| crystal | space group | case | theory | remark | result |
|---|---|---|---|---|---|
| hexagonal La2O3 | P-3m1 | Cu at the La position, charge 0, atom: Cu with 4 O at 1.84 to 1.90 Å and 2 La at 3.21 Å, part of the defect | r2SCAN | - | Cu Bader charge q (ground state) 1.17 e |
| Cu(111) (clean surface) | - | surface Cu atom (bonded to H and 9 Cu; level with the adsorbate-free surface's top heavy atom; one of 6 alike) beside reacted SnH4 (split into H2Sn (on Cu) and 2 × H (on Cu)), coverage 1.14 per nm² | r2SCAN on r2SCAN+rVV10 geometries | other products may be lower | ground-state QTAIM charge of Cu 0.08 e; QTAIM charge of Cu in the presence of the core hole, including the hole's charge 0.57 e; initial-state ΔBE(Cu 2p3/2) range across like atoms (max − min) 0.08 eV |
| α-quartz SiO2 | P3221 | Zr on Si's site next to interstitial Cu, charge +1, atom: Cu with 4 O at 2.03 to 2.14 Å, part of the defect | r2SCAN | - | Cu Bader charge q (ground state) 0.74 e |